At the r²SCAN+rVV10 level, cubic BaZrO$_{3}$ (100) covered by cubic PbS (100) shows an ideal work of separation of 1.30 J m⁻², a minimum atom–atom distance between film and substrate of 2.68 Å and an interface dipole (ID) of 0.292 eV.
According to r²SCAN+rVV10, Pnma PtGe(001) on Fm-3m Cu(100), fit 4 has an ideal work of separation of 2.66 J m⁻², a minimum atom–atom distance between film and substrate of 2.23 Å and a work function of PtGe minus that of Cu of 0.187 eV.